DFT results

According to PBE+SOC, the (0001) surface of hcp Ag (P63/mmc) (7.3 Å film) (remark: doubtful) has an electronic density of states near the Fermi level (within about 0.2 eV) of 0.302 states/eV per atom.

According to GGA-PBEsol, δ1-MoN(11-20) surface (5.7 Å thick film) has an electronic density of states near the Fermi level (within about 0.2 eV) of 0.487 states/eV per atom.

At the GGA-PBE level, PtNi2 (Immm) shows an electronic density of states near the Fermi level (within about 0.2 eV) of 1.464 states/eV per atom, an avg. Fermi velocity vF of 2.727 10⁵ m/s, a near-EF spin polarization of -68.94 % and a largest local magnetic moment (spin contribution) of 0.688 μB.

According to GGA-PBE, monoclinic MoW3 (P2_1/m) has an electronic density of states near the Fermi level (within about 0.2 eV) of 0.490 states/eV per atom.

According to GGA-PBE, rock-salt CdSe(001) surface (11.5 Å thick film) (remark: doubtful) has an electronic density of states near the Fermi level (within about 0.2 eV) of 0.150 states/eV per atom.

According to PW91, hexagonal MoP(10-10) surface (P6_3/mmc) (11.1 Å thick film) has an electronic density of states near the Fermi level (within about 0.2 eV) of 0.520 states/eV per atom.

At the WC level, hexagonal close-packed Ir(10-10) surface (9.5 Å thick film) shows an electronic density of states near the Fermi level (within about 0.2 eV) of 1.191 states/eV per atom.

According to GGA-PBE, fluorite-type CoSi2(111) surface (Fm-3m) (6.1 Å thick film) has an electronic density of states near the Fermi level (within about 0.2 eV) of 0.553 states/eV per atom.

According to GGA-PBEsol, hexagonal GaHfLi(11-20) surface (P-6m2) (8.8 Å thick film) has an electronic density of states near the Fermi level (within about 0.2 eV) of 1.082 states/eV per atom.

At the MS2 level, MgZrRuIn (P4mm) shows an electronic density of states near the Fermi level (within about 0.2 eV) of 0.498 states/eV per atom and an avg. Fermi velocity vF of 4.338 10⁵ m/s.

According to GGA-PBE, rhombohedral C4Nb3Zr (R-3m) has an electronic density of states near the Fermi level (within about 0.2 eV) of 0.326 states/eV per atom.

At the LDA level, the (100) surface of PdNiSi2 (Pmn21) (10.2 Å film) shows an electronic density of states near the Fermi level (within about 0.2 eV) of 0.378 states/eV per atom.